Computed values

potassium manganese chloride (K$_4$Mn$_3$Cl$_{10}$) [No. 139] was studied in r2SCAN+U+rVV10, where its distance between the nearest manganese and chlorine atoms equals 2.46 Å and its distance between the nearest potassium and chlorine atoms equals 3.06 Å. AcPaMoO6 [Pc] was studied in r2SCAN meta-GGA, where its distance between the nearest molybdenum and oxygen atoms equals 1.97 Å, its distance between the nearest protactinium and oxygen atoms equals 2.16 Å and its distance between the nearest actinium and oxygen atoms equals 2.41 Å.